Relaxed structures from a DFT study of interstitial H near the interface of nitrided SiO2 on Si(110)

They can include metastable forms and reference structures, such as a clean host or a free molecule. Learned potentials proposed many of the starting structures, and made any amorphous part.

A periodic cell (H5N8O68Si155, net moment 1 μB), relaxed in r2SCAN:
236
Lattice="10.8886 0 0 0 11.5491 0 -0.726 -0.4287 31.4864" pbc="T T T"
Si 1.325 7.77 0.528
Si 2.542 5.645 0.677
Si 7.752 1.772 0.858
Si 7.966 5.516 0.93
Si 6.672 7.492 0.915
Si 2.81 9.53 0.871
Si 6.542 11.338 0.915
Si 7.961 9.451 1.016
Si 1.25 11.347 0.965
Si 2.352 1.888 1.062
Si 1.084 3.861 1.077
Si 6.509 3.701 1.151
Si 10.782 7.613 2.594
Si 9.323 1.776 2.687
Si 3.831 5.711 2.726
Si 9.351 5.714 2.81
Si 5.302 7.538 2.839
Si 3.796 1.774 2.932
Si 10.605 3.75 2.917
Si 3.96 9.472 2.884
Si 9.359 9.493 2.887
Si 5.217 11.424 2.857
Si 10.733 11.413 2.864
Si 5.107 3.738 2.966
Si 1.139 7.588 4.641
Si 7.967 1.797 4.655
Si 2.488 5.67 4.673
Si 7.975 5.681 4.742
Si 2.515 9.489 4.741
Si 6.62 11.43 4.74
Si 1.146 3.725 4.777
Si 6.612 3.742 4.765
Si 6.613 7.577 4.778
Si 7.977 9.497 4.789
Si 1.164 11.426 4.8
Si 2.496 1.798 4.852
Si 9.3 1.797 6.615
Si 3.873 5.652 6.61
Si 10.681 7.585 6.609
Si 3.895 1.805 6.729
Si 5.253 3.736 6.685
Si 10.655 3.714 6.672
Si 9.325 5.657 6.67
Si 5.229 7.581 6.675
Si 3.879 9.508 6.665
Si 9.341 9.519 6.697
Si 5.255 11.428 6.677
Si 10.687 11.435 6.696
Si 2.451 5.618 8.495
Si 6.659 7.614 8.549
Si 6.601 -0.116 8.614
Si 2.527 1.798 8.641
Si 7.957 1.809 8.565
Si 1.125 3.693 8.576
Si 6.606 3.744 8.598
Si 7.974 5.661 8.608
Si 1.149 7.581 8.555
Si 2.517 9.5 8.584
Si 7.994 9.534 8.614
Si 1.163 11.429 8.613
Si -0.192 -0.115 10.537
Si 9.32 1.801 10.499
Si -0.203 3.721 10.514
Si 5.251 3.672 10.515
Si 3.604 5.304 10.48
Si 9.334 5.659 10.534
H 4.558 6.615 10.537
Si -0.197 7.587 10.506
Si 5.494 7.931 10.521
Si 3.857 9.568 10.519
Si 5.247 -0.11 10.557
Si 3.88 1.789 10.569
Si 9.333 9.515 10.556
Si 7.952 1.804 12.423
Si 6.605 3.738 12.429
Si 1.152 7.587 12.443
Si 1.165 -0.122 12.465
Si 6.603 -0.112 12.499
Si 2.53 1.789 12.504
Si 1.122 3.688 12.456
Si 2.451 5.618 12.464
Si 7.963 5.671 12.455
Si 6.672 7.64 12.488
Si 2.529 9.505 12.46
Si 8.014 9.549 12.52
Si -0.295 3.702 14.315
Si 5.226 3.71 14.322
Si 3.923 5.659 14.301
Si -0.191 -0.102 14.386
Si 3.882 1.778 14.449
Si 9.271 1.768 14.367
Si 9.311 5.667 14.394
Si -0.203 7.592 14.389
Si 5.256 7.611 14.358
Si 3.915 9.544 14.367
Si 9.361 9.537 14.449
Si 5.298 -0.117 14.479
Si 1.111 3.739 16.155
Si 6.587 3.698 16.211
Si 2.5 5.626 16.152
Si 1.278 7.613 16.222
Si 6.684 7.635 16.238
Si 1.091 -0.121 16.348
Si 2.424 1.823 16.325
Si 7.94 1.788 16.311
Si 7.914 5.646 16.306
Si 2.549 9.573 16.267
Si 8.079 9.519 16.437
Si 6.613 -0.169 16.491
Si 3.928 5.644 17.971
Si 5.221 7.572 18.018
Si 5.231 3.723 18.099
Si -0.162 3.782 18.086
Si 9.427 5.71 18.088
Si 9.322 1.88 18.206
Si 0.005 7.507 18.153
Si -0.26 -0.061 18.326
Si 3.747 1.795 18.252
Si 3.793 9.391 18.255
Si 5.081 -0.094 18.359
Si 9.484 9.383 18.396
O 0.949 3.974 19.307
O 6.334 4.026 19.324
H 8.459 1.951 19.42
O 3.201 5.832 19.438
O 5.943 7.47 19.491
O 2.75 8.912 19.456
O 0.717 0.239 19.616
O 9.053 5.948 19.705
N 0.652 7.093 19.769
O 8.627 9.035 19.769
O 5.625 0.41 19.889
N 3.156 1.429 19.912
Si 1.848 8.075 20.541
Si 1.656 1.055 20.642
Si 10.277 6.343 20.738
Si 4.612 1.298 20.85
Si 1.043 3.916 20.932
Si 6 4.051 20.92
Si 3.441 5.686 21.038
O 4.957 2.852 21.133
Si 5.912 7.145 21.07
O 0.885 2.344 21.288
N 5.184 5.556 21.34
Si 8.543 8.464 21.293
O 1.099 9.244 21.39
O 2.506 4.426 21.455
O 7.423 7.325 21.538
N -0.235 4.882 21.592
O 7.337 3.578 21.721
N 2.818 7.168 21.698
O 9.837 7.573 21.712
O 2.001 0.118 21.899
O 5.138 8.309 21.9
O 8.294 9.768 22.19
O 4.658 0.662 22.326
O 8.236 0.912 22.336
Si 1.701 10.225 22.519
Si 7.804 2.433 22.801
Si 3.797 8.131 22.789
O 3.07 9.547 23.061
Si 8.037 11.032 23.14
Si 10.005 4.508 23.16
O 9.18 3.101 23.37
O 8.979 5.661 23.642
Si 5.505 0.765 23.702
O 6.475 2.113 23.742
O 0.651 10.422 23.695
O 6.527 11.05 23.742
O 0.479 4.479 24.05
O 4.216 7.562 24.251
O 9.045 10.866 24.384
O 6.742 6.848 24.506
O 4.408 0.681 24.9
Si 8.155 6.168 24.945
Si -0.345 10.625 24.92
Si 5.326 6.974 25.28
Si 0.923 5.19 25.424
O 0.789 6.826 25.39
O 4.822 5.513 25.696
O 9.042 7.313 25.66
O 0.048 0.409 25.756
O 2.388 4.637 25.838
H 7.875 5.048 25.851
O -0.207 9.311 25.864
Si -0.37 7.724 26.146
Si 4.127 -0.076 26.305
O 4.943 10.1 26.289
O -0.246 4.76 26.464
Si 3.826 4.678 26.619
O 5.55 7.728 26.71
O 2.596 11.07 26.713
O 4.635 3.281 26.829
Si -0.443 0.804 27.245
O 8.958 0.16 27.387
Si 5.608 9.174 27.422
O 4.729 0.801 27.513
O -0.458 2.386 27.489
O 7.127 9.687 27.64
O -0.273 7.439 27.738
Si -0.198 3.936 27.837
Si 4.843 2.29 28.096
O 3.573 5.318 28.092
Si 1.882 10.736 28.147
O 0.601 0.149 28.305
O 1.475 9.191 28.4
Si 8.195 10.659 28.351
O 1.257 4.168 28.482
O 9.589 4.543 28.853
O 4.792 9.21 28.852
O 6.204 2.286 28.973
Si 0.69 7.873 28.958
O 9.334 9.717 29.003
O 3.634 2.696 29.072
Si 2.315 5.216 29.12
O 1.767 6.717 29.246
O 2.95 11.047 29.341
O 7.44 -0.013 29.48
O 8.605 2.383 29.788
Si 7.257 1.523 29.973
Si 3.988 9.996 30.039
Si 9.126 3.844 30.234
H 2.725 0.974 30.518
N -0.118 8.016 30.488
Si 9.663 9.335 30.535
Si 3.436 3.102 30.624
N 2.645 4.645 30.704
O 8.065 4.795 30.998
O 3.115 9.048 31.034
O 4.973 10.873 30.969
N 2.64 1.727 31.195
O -0.495 3.54 31.163
H 5.068 7.096 31.195
O 8.269 8.934 31.226
O -0.571 10.655 31.227
O 4.887 3.359 31.267

A periodic cell (H5N8O68Si155, charge -1), relaxed in r2SCAN:
236
Lattice="10.8886 0 0 0 11.5491 0 -0.726 -0.4287 31.4864" pbc="T T T"
Si 1.324 7.772 0.537
Si 2.543 5.647 0.682
Si 7.751 1.774 0.864
Si 7.968 5.517 0.937
Si 6.677 7.495 0.92
Si 2.811 9.532 0.879
Si 6.54 11.339 0.923
Si 7.964 9.455 1.024
Si 1.253 11.35 0.973
Si 2.357 1.89 1.068
Si 1.085 3.86 1.082
Si 6.506 3.704 1.156
Si 10.782 7.616 2.599
Si 9.325 1.78 2.695
Si 3.832 5.713 2.725
Si 9.351 5.715 2.816
Si 5.305 7.54 2.843
Si 3.792 1.775 2.94
Si 10.609 3.754 2.923
Si 3.962 9.474 2.89
Si 9.362 9.498 2.893
Si 5.218 11.429 2.865
Si 10.736 11.416 2.871
Si 5.107 3.74 2.973
Si 1.14 7.59 4.645
Si 7.974 1.805 4.668
Si 2.49 5.67 4.67
Si 7.978 5.685 4.75
Si 2.519 9.489 4.749
Si 1.144 3.728 4.789
Si 6.611 3.746 4.776
Si 6.616 7.583 4.784
Si 7.974 9.503 4.792
Si 1.159 11.419 4.815
Si 6.621 11.438 4.75
Si 2.492 1.797 4.863
Si 9.323 1.802 6.623
Si 3.877 5.672 6.597
Si 10.671 7.593 6.607
Si 3.898 1.807 6.736
Si 5.254 3.744 6.699
Si 10.681 3.724 6.705
Si 9.332 5.656 6.676
Si 5.246 7.585 6.686
Si 3.881 9.504 6.677
Si 9.307 9.503 6.719
Si 5.253 11.427 6.686
Si 10.674 11.419 6.712
Si 2.493 5.686 8.494
Si 1.151 7.606 8.54
Si 1.171 -0.107 8.617
Si 7.968 1.794 8.564
Si 1.178 3.742 8.609
Si 6.636 3.735 8.602
Si 7.969 5.674 8.601
Si 6.568 7.569 8.641
Si 2.523 9.516 8.603
Si 7.944 9.485 8.638
Si 6.601 11.419 8.627
Si 2.534 1.817 8.65
Si -0.197 -0.115 10.534
Si 9.332 1.81 10.497
Si -0.195 3.738 10.511
Si 5.297 3.689 10.517
H 2.69 4.006 10.491
Si 3.681 5.38 10.489
Si 9.328 5.66 10.531
Si 5.145 7.439 10.517
Si -0.193 7.587 10.504
Si 3.902 9.447 10.518
Si 3.901 1.797 10.564
Si 9.326 9.507 10.553
Si 5.223 11.395 10.555
Si 7.964 1.786 12.421
Si 1.173 3.74 12.419
Si 6.637 3.725 12.427
Si 6.574 7.588 12.391
Si 2.533 9.524 12.436
Si 1.172 -0.106 12.457
Si 6.602 -0.128 12.48
Si 2.535 1.811 12.486
Si 2.491 5.695 12.472
Si 7.957 5.681 12.457
Si 1.15 7.615 12.457
Si 7.958 9.494 12.485
Si -0.271 3.71 14.277
Si 5.227 3.718 14.306
Si 3.925 5.678 14.321
Si 5.271 7.614 14.347
Si -0.206 -0.121 14.365
Si 3.884 1.781 14.433
Si 9.291 1.771 14.355
Si 9.316 5.664 14.386
Si -0.216 7.599 14.387
Si 3.914 9.539 14.353
Si 9.323 9.52 14.419
Si 5.295 -0.118 14.463
Si 1.106 3.736 16.14
Si 6.585 3.7 16.199
Si 2.493 5.624 16.158
Si 1.274 7.614 16.214
Si 6.685 7.64 16.233
Si 1.083 -0.132 16.33
Si 2.418 1.817 16.306
Si 7.946 1.794 16.294
Si 7.915 5.649 16.297
Si 2.551 9.571 16.257
Si 8.075 9.524 16.427
Si 6.611 -0.162 16.476
Si 3.919 5.646 17.968
Si 5.218 7.571 18.009
Si 5.226 3.725 18.085
Si -0.161 3.781 18.073
Si 9.427 5.709 18.078
Si 0.002 7.508 18.142
Si 3.74 1.793 18.236
Si 9.322 1.88 18.193
Si 3.793 9.391 18.245
Si -0.26 -0.062 18.311
Si 5.082 -0.091 18.345
Si 9.481 9.385 18.383
O 0.946 3.976 19.304
O 6.323 4.024 19.322
H 8.463 1.95 19.411
O 3.202 5.833 19.444
O 5.934 7.468 19.49
O 2.756 8.914 19.461
O 0.712 0.239 19.61
O 9.053 5.946 19.7
N 0.651 7.094 19.765
O 8.623 9.038 19.762
O 5.622 0.412 19.883
N 3.152 1.433 19.906
Si 1.847 8.075 20.534
Si 1.652 1.056 20.631
Si 10.277 6.344 20.729
Si 4.607 1.298 20.839
Si 1.04 3.916 20.925
Si 5.992 4.05 20.914
Si 3.438 5.685 21.039
O 4.954 2.85 21.141
Si 5.908 7.143 21.065
O 0.882 2.344 21.286
N 5.182 5.555 21.346
Si 8.541 8.463 21.281
O 1.096 9.241 21.389
O 2.5 4.427 21.458
O 7.419 7.327 21.536
N -0.237 4.884 21.591
O 7.332 3.579 21.717
N 2.814 7.168 21.701
O 9.833 7.571 21.707
O 1.995 0.119 21.894
O 5.138 8.306 21.904
O 8.297 9.766 22.187
O 4.653 0.658 22.318
O 8.234 0.912 22.33
Si 1.7 10.226 22.511
Si 7.8 2.433 22.793
Si 3.793 8.132 22.786
O 3.067 9.549 23.059
Si 8.036 11.031 23.131
Si 10.001 4.508 23.153
O 9.175 3.102 23.366
O 8.975 5.66 23.641
Si 5.502 0.762 23.691
O 6.472 2.11 23.736
O 0.652 10.423 23.693
O 6.526 11.048 23.734
O 0.471 4.478 24.052
O 4.21 7.569 24.254
O 9.043 10.871 24.378
O 6.738 6.848 24.506
O 4.409 0.677 24.895
Si 8.15 6.168 24.942
Si -0.347 10.626 24.913
Si 5.321 6.978 25.279
Si 0.916 5.19 25.424
O 0.784 6.826 25.391
O 4.816 5.516 25.694
O 9.037 7.311 25.66
O 0.047 0.407 25.753
O 2.383 4.637 25.836
H 7.869 5.048 25.848
O -0.214 9.311 25.858
Si -0.376 7.725 26.147
Si 4.128 -0.076 26.302
O 4.949 10.103 26.292
O -0.25 4.76 26.468
Si 3.821 4.679 26.619
O 5.548 7.73 26.71
O 2.599 11.067 26.709
O 4.633 3.284 26.827
Si -0.443 0.802 27.243
O 8.959 0.158 27.386
Si 5.61 9.175 27.426
O 4.726 0.806 27.508
O -0.458 2.384 27.484
O 7.13 9.683 27.642
O -0.28 7.446 27.739
Si -0.199 3.934 27.84
Si 4.843 2.293 28.097
O 3.569 5.319 28.09
Si 1.885 10.734 28.145
O 0.605 0.15 28.3
O 1.474 9.19 28.393
Si 8.195 10.661 28.355
O 1.258 4.164 28.477
O 9.589 4.539 28.856
O 4.793 9.209 28.853
O 6.206 2.288 28.968
Si 0.685 7.875 28.96
O 9.337 9.723 29.007
O 3.635 2.7 29.071
Si 2.312 5.215 29.122
O 1.76 6.715 29.235
O 2.955 11.046 29.335
O 7.435 -0.009 29.475
O 8.604 2.382 29.785
Si 7.254 1.525 29.98
Si 3.989 9.996 30.044
Si 9.127 3.84 30.241
H 2.725 0.976 30.52
N -0.118 8.019 30.489
Si 9.666 9.34 30.542
Si 3.437 3.104 30.626
N 2.644 4.646 30.702
O 8.066 4.791 31.001
O 3.109 9.048 31.03
O 4.974 10.872 30.971
N 2.639 1.731 31.193
O -0.489 3.532 31.161
H 5.081 7.103 31.194
O 8.269 8.944 31.225
O -0.564 10.661 31.227
O 4.889 3.362 31.265

A periodic cell (H5N8O68Si155, charge +1), relaxed in HSE06:
236
Lattice="10.8886 0 0 0 11.5491 0 -0.726 -0.4287 31.4864" pbc="T T T"
Si 1.344 7.775 0.517
Si 2.553 5.649 0.675
Si 7.755 1.768 0.86
Si 7.973 5.513 0.934
Si 6.69 7.492 0.928
Si 2.826 9.533 0.878
Si 6.555 11.33 0.922
Si 7.977 9.448 1.036
Si 1.268 11.348 0.978
Si 2.364 1.894 1.06
Si 1.096 3.868 1.081
Si 6.518 3.696 1.162
Si 10.791 7.615 2.56
Si 9.334 1.777 2.682
Si 3.849 5.71 2.72
Si 9.367 5.714 2.809
Si 5.316 7.538 2.845
Si 3.806 1.774 2.933
Si 10.617 3.749 2.921
Si 3.982 9.476 2.888
Si 9.379 9.495 2.901
Si 5.235 11.43 2.865
Si 10.744 11.417 2.869
Si 5.117 3.737 2.977
Si 1.162 7.588 4.579
Si 7.997 1.807 4.655
Si 2.502 5.664 4.66
Si 7.991 5.681 4.74
Si 2.526 9.496 4.731
Si 6.645 11.442 4.743
Si 1.16 3.723 4.776
Si 6.632 3.739 4.763
Si 6.631 7.577 4.78
Si 7.988 9.498 4.796
Si 1.166 11.424 4.808
Si 2.506 1.793 4.855
Si 10.673 7.586 6.508
Si 9.321 1.811 6.624
Si 3.906 5.644 6.581
Si 3.913 9.518 6.639
Si 3.904 1.809 6.731
Si 5.28 3.727 6.681
Si 10.692 3.728 6.682
Si 9.339 5.648 6.672
Si 5.249 7.58 6.672
Si 9.329 9.511 6.719
Si 5.276 11.441 6.67
Si 10.679 11.432 6.699
Si 1.386 7.584 8.228
Si 2.578 5.597 8.533
Si 1.147 -0.106 8.613
Si 2.532 1.806 8.646
Si 7.968 1.807 8.567
Si 1.152 3.722 8.595
Si 6.612 3.737 8.608
Si 7.969 5.669 8.599
Si 6.593 7.577 8.604
Si 7.956 9.495 8.631
Si 2.573 9.569 8.573
Si 6.605 11.429 8.62
H 0.331 7.572 9.428
Si -0.192 -0.11 10.548
Si 9.323 1.805 10.499
Si -0.189 3.723 10.524
Si 5.239 3.733 10.517
Si 3.88 5.661 10.496
Si 5.237 7.583 10.519
Si 3.879 9.503 10.529
Si 5.24 -0.119 10.556
Si 3.881 1.805 10.57
Si 9.264 5.597 10.569
Si 9.259 9.572 10.591
Si 10.466 7.587 10.84
Si 7.952 1.797 12.421
Si 1.155 3.717 12.445
Si 6.581 3.709 12.438
Si 2.516 5.644 12.416
Si 6.582 7.592 12.444
Si 1.154 -0.109 12.473
Si 6.574 -0.102 12.507
Si 2.531 1.796 12.504
Si 7.912 5.65 12.498
Si 1.188 7.588 12.529
Si 2.525 9.532 12.455
Si 7.925 9.524 12.53
Si -0.279 3.715 14.302
Si 5.209 3.704 14.331
Si 3.911 5.658 14.31
Si -0.221 -0.114 14.379
Si 9.277 1.778 14.355
Si 9.299 5.658 14.405
Si -0.229 7.59 14.428
Si 5.244 7.607 14.365
Si 3.904 9.543 14.368
Si 9.318 9.524 14.436
Si 5.278 -0.112 14.487
Si 3.864 1.778 14.459
Si 1.1 3.735 16.158
Si 6.575 3.695 16.212
Si 2.483 5.622 16.151
Si 1.271 7.612 16.239
Si 6.677 7.635 16.235
Si 1.065 -0.13 16.34
Si 2.401 1.813 16.322
Si 7.936 1.792 16.294
Si 7.902 5.643 16.312
Si 2.532 9.576 16.26
Si 8.064 9.521 16.436
Si 6.603 -0.163 16.485
Si 3.918 5.639 17.964
Si 5.206 7.567 18.008
Si 5.213 3.712 18.094
Si -0.18 3.781 18.085
Si 9.425 5.715 18.087
Si 3.729 1.786 18.247
Si 9.307 1.88 18.19
Si -0.003 7.512 18.163
Si 3.781 9.387 18.243
Si -0.276 -0.056 18.322
Si 5.064 -0.095 18.352
Si 9.475 9.388 18.393
O 0.918 3.974 19.306
O 6.314 4.016 19.309
H 8.433 1.947 19.393
O 3.191 5.83 19.424
O 2.736 8.905 19.433
O 5.925 7.469 19.474
O 0.699 0.259 19.601
O 9.056 5.945 19.697
N 0.644 7.096 19.766
O 8.614 9.042 19.753
O 5.605 0.406 19.873
N 3.143 1.417 19.897
Si 1.847 8.075 20.535
Si 1.643 1.058 20.635
Si 10.27 6.348 20.738
Si 4.598 1.294 20.841
Si 1.03 3.923 20.931
Si 5.983 4.043 20.906
Si 3.434 5.688 21.024
O 4.933 2.852 21.102
Si 5.902 7.141 21.052
O 0.886 2.35 21.28
N 5.176 5.553 21.316
Si 8.528 8.472 21.279
O 2.493 4.436 21.44
O 1.103 9.244 21.38
O 7.412 7.329 21.51
N -0.241 4.892 21.596
O 7.314 3.564 21.703
N 2.821 7.171 21.682
O 9.822 7.584 21.694
O 1.989 0.115 21.883
O 5.133 8.304 21.879
O 8.279 9.778 22.166
O 4.66 0.669 22.318
O 8.232 0.918 22.326
Si 1.702 10.223 22.51
Si 7.794 2.434 22.791
Si 3.8 8.133 22.776
O 3.072 9.547 23.038
Si 8.037 11.038 23.125
Si 9.995 4.513 23.163
O 9.163 3.112 23.353
O 8.975 5.665 23.648
Si 5.507 0.768 23.695
O 6.472 2.114 23.733
O 0.662 10.419 23.691
O 6.531 11.057 23.73
O 0.466 4.473 24.053
O 4.226 7.577 24.236
O 9.054 10.863 24.356
O 6.742 6.844 24.522
O 4.417 0.679 24.896
Si -0.345 10.612 24.906
Si 8.149 6.156 24.957
Si 5.321 6.987 25.279
Si 0.916 5.171 25.429
O 0.782 6.804 25.403
O 4.795 5.536 25.692
O 9.038 7.286 25.686
O 0.047 0.386 25.756
O 2.381 4.619 25.84
H 7.866 5.023 25.846
O -0.217 9.289 25.835
Si -0.374 7.71 26.148
Si 4.143 -0.063 26.308
O 4.981 10.13 26.314
O -0.242 4.731 26.473
Si 3.817 4.69 26.618
O 5.539 7.743 26.706
O 2.622 11.061 26.72
O 4.653 3.314 26.841
Si -0.432 0.783 27.245
O 8.973 0.14 27.396
Si 5.62 9.176 27.434
O 4.722 0.835 27.508
O -0.449 2.362 27.503
O -0.266 7.455 27.743
O 7.14 9.668 27.672
Si -0.195 3.912 27.844
Si 4.854 2.315 28.097
O 3.553 5.329 28.088
Si 1.904 10.727 28.147
O 0.619 0.132 28.299
O 1.5 9.184 28.406
Si 8.203 10.654 28.365
O 1.251 4.155 28.5
O 9.591 4.525 28.857
O 4.801 9.206 28.863
O 6.212 2.294 28.98
Si 0.7 7.876 28.958
O 9.336 9.722 29.035
O 3.653 2.719 29.081
Si 2.308 5.21 29.122
O 1.752 6.705 29.267
O 2.964 11.042 29.35
O 7.448 -0.005 29.482
O 8.608 2.386 29.823
Si 7.261 1.527 29.972
Si 3.999 9.991 30.045
Si 9.128 3.849 30.243
H 2.731 0.98 30.517
N -0.098 8.025 30.497
Si 3.444 3.109 30.63
Si 9.679 9.336 30.556
N 2.651 4.648 30.711
O 8.068 4.804 31.006
O 3.126 9.052 31.048
O 4.986 10.855 30.985
N 2.647 1.732 31.195
O -0.501 3.561 31.188
H 5.087 7.106 31.211
O 4.885 3.36 31.294
O 8.3 8.924 31.266
O -0.556 10.652 31.255

A periodic cell (H5N8O68Si155, net moment 1 μB), relaxed in HSE06:
236
Lattice="10.8886 0 0 0 11.5491 0 -0.726 -0.4287 31.4864" pbc="T T T"
Si 1.346 7.778 0.524
Si 2.563 5.655 0.683
Si 7.763 1.771 0.865
Si 7.986 5.516 0.944
Si 6.703 7.496 0.935
Si 2.835 9.532 0.883
Si 6.562 11.332 0.928
Si 7.989 9.453 1.041
Si 1.282 11.351 0.982
Si 2.38 1.897 1.068
Si 1.109 3.869 1.086
Si 6.527 3.702 1.165
Si 10.807 7.617 2.556
Si 9.355 1.78 2.678
Si 3.858 5.713 2.728
Si 9.38 5.719 2.815
Si 3.818 1.777 2.941
Si 10.631 3.755 2.925
Si 5.327 7.542 2.852
Si 3.989 9.48 2.893
Si 9.394 9.495 2.902
Si 5.245 11.432 2.871
Si 10.76 11.419 2.871
Si 5.13 3.741 2.982
Si 8.022 1.809 4.649
Si 1.165 7.59 4.584
Si 2.513 5.671 4.669
Si 8.005 5.685 4.745
Si 2.535 9.495 4.739
Si 6.668 11.45 4.739
Si 1.172 3.728 4.782
Si 6.657 3.737 4.76
Si 6.642 7.58 4.787
Si 8.003 9.5 4.798
Si 1.176 11.425 4.814
Si 2.514 1.797 4.862
Si 10.693 7.589 6.509
Si 9.334 1.814 6.629
Si 3.925 5.634 6.582
Si 3.932 9.531 6.638
Si 3.919 1.811 6.732
Si 5.301 3.724 6.672
Si 10.699 3.735 6.688
Si 9.348 5.66 6.68
Si 5.253 7.581 6.674
Si 9.339 9.505 6.725
Si 5.297 11.446 6.66
Si 10.685 11.43 6.706
Si 1.429 7.59 8.167
Si 2.588 5.609 8.507
Si 2.585 9.563 8.547
Si 1.158 -0.114 8.618
Si 2.531 1.809 8.64
Si 7.97 1.808 8.569
Si 1.164 3.733 8.599
Si 6.617 3.739 8.61
Si 7.976 5.669 8.607
Si 6.599 7.578 8.605
Si 7.963 9.495 8.637
Si 6.611 11.428 8.62
H 0.435 7.58 9.496
Si -0.203 -0.122 10.542
Si 9.325 1.802 10.501
Si -0.198 3.729 10.517
Si 5.23 3.736 10.514
Si 3.866 5.664 10.486
Si 5.228 7.583 10.515
Si 3.867 9.502 10.519
Si 5.232 -0.123 10.553
Si 3.877 1.804 10.566
Si 9.258 5.605 10.585
Si 9.253 9.556 10.607
Si 10.444 7.58 10.858
Si 7.938 1.794 12.416
Si 1.148 3.719 12.437
Si 6.564 3.706 12.442
Si 2.499 5.655 12.409
Si 6.578 7.59 12.438
Si 2.509 9.515 12.447
Si 1.146 -0.117 12.467
Si 6.557 -0.102 12.511
Si 2.518 1.792 12.497
Si 7.899 5.64 12.493
Si 1.151 7.586 12.543
Si 7.91 9.531 12.524
Si 9.268 1.775 14.348
Si -0.289 3.714 14.294
Si 5.188 3.698 14.329
Si 3.895 5.656 14.302
Si -0.233 -0.119 14.373
Si 9.289 5.658 14.399
Si -0.234 7.589 14.439
Si 5.232 7.603 14.355
Si 3.889 9.538 14.36
Si 9.306 9.518 14.431
Si 5.256 -0.113 14.485
Si 3.842 1.775 14.459
Si 2.47 5.622 16.148
Si 1.087 3.735 16.154
Si 6.563 3.692 16.206
Si 6.665 7.631 16.227
Si 1.052 -0.136 16.336
Si 2.383 1.81 16.32
Si 7.924 1.789 16.287
Si 7.892 5.64 16.308
Si 1.256 7.61 16.252
Si 2.521 9.57 16.257
Si 8.052 9.518 16.431
Si 6.59 -0.166 16.478
Si 3.905 5.637 17.959
Si 5.196 7.564 18.001
Si 5.202 3.71 18.087
Si -0.193 3.779 18.08
Si 9.411 5.713 18.087
Si 3.718 1.782 18.239
Si 9.296 1.876 18.183
Si -0.013 7.507 18.168
Si 3.77 9.383 18.239
Si -0.286 -0.06 18.315
Si 5.055 -0.098 18.346
Si 9.462 9.384 18.388
O 0.905 3.97 19.308
O 6.301 4.009 19.31
H 8.427 1.941 19.39
O 3.183 5.828 19.425
O 2.732 8.902 19.441
O 5.914 7.464 19.471
O 0.686 0.257 19.602
O 9.046 5.94 19.704
N 0.634 7.091 19.775
O 8.605 9.042 19.758
O 5.595 0.404 19.872
N 3.134 1.419 19.896
Si 1.839 8.07 20.534
Si 1.634 1.055 20.629
Si 10.26 6.344 20.74
Si 4.588 1.292 20.836
Si 1.022 3.919 20.928
Si 5.973 4.04 20.903
Si 3.425 5.684 21.022
Si 5.892 7.138 21.046
O 4.927 2.847 21.113
O 0.879 2.347 21.284
N 5.167 5.55 21.319
Si 8.52 8.467 21.277
O 2.484 4.433 21.441
O 1.094 9.238 21.384
O 7.401 7.329 21.512
N -0.248 4.888 21.601
O 7.307 3.564 21.703
N 2.813 7.166 21.686
O 9.809 7.577 21.701
O 1.983 0.112 21.879
O 5.125 8.302 21.877
O 8.275 9.772 22.174
O 4.652 0.664 22.315
O 8.226 0.916 22.324
Si 1.696 10.222 22.506
Si 7.787 2.433 22.787
Si 3.792 8.13 22.773
O 3.065 9.544 23.039
Si 8.032 11.036 23.124
Si 9.99 4.508 23.164
O 9.156 3.108 23.354
Si 5.501 0.765 23.689
O 6.466 2.111 23.731
O 8.97 5.659 23.654
O 0.657 10.422 23.688
O 6.527 11.056 23.729
O 0.459 4.467 24.06
O 4.223 7.58 24.237
O 9.05 10.869 24.357
O 6.74 6.847 24.522
O 4.414 0.678 24.893
Si -0.348 10.615 24.904
Si 8.145 6.157 24.959
Si 5.319 6.992 25.278
Si 0.914 5.171 25.432
O 0.778 6.804 25.401
O 4.795 5.54 25.691
O 9.036 7.288 25.685
O 0.049 0.387 25.753
O 2.382 4.623 25.838
O -0.219 9.29 25.831
H 7.86 5.03 25.854
Si -0.376 7.712 26.148
Si 4.146 -0.061 26.309
O 4.993 10.138 26.317
O -0.24 4.734 26.481
Si 3.817 4.693 26.619
O 5.54 7.749 26.704
O 2.626 11.056 26.717
O 4.655 3.318 26.839
Si -0.427 0.784 27.245
O 8.978 0.14 27.394
Si 5.627 9.18 27.438
O 4.719 0.843 27.505
O -0.442 2.363 27.5
O -0.269 7.46 27.742
O 7.149 9.666 27.672
Si -0.187 3.912 27.851
Si 4.858 2.32 28.1
O 3.557 5.334 28.086
Si 1.911 10.725 28.148
O 0.627 0.134 28.295
O 1.502 9.183 28.398
Si 8.209 10.657 28.368
O 1.264 4.15 28.497
O 9.603 4.524 28.865
O 4.808 9.208 28.863
O 6.219 2.295 28.974
Si 0.7 7.878 28.959
O 9.347 9.73 29.035
O 3.659 2.728 29.082
Si 2.314 5.21 29.126
O 1.75 6.703 29.253
O 2.972 11.04 29.346
O 7.45 0.001 29.476
O 8.611 2.389 29.817
Si 7.264 1.531 29.979
Si 4.006 9.992 30.05
Si 9.139 3.846 30.253
H 2.741 0.987 30.519
N -0.094 8.028 30.494
Si 3.455 3.116 30.635
Si 9.688 9.343 30.559
N 2.66 4.655 30.711
O 8.082 4.803 31.012
O 3.13 9.05 31.043
O 4.994 10.855 30.986
N 2.658 1.738 31.196
O -0.487 3.546 31.187
H 5.106 7.11 31.213
O 4.899 3.367 31.29
O 8.303 8.941 31.258
O -0.539 10.658 31.25
